DFT results

CaBiRh2O6 (R3) / HSE06 / calculated min. direct gap: 0.73 eV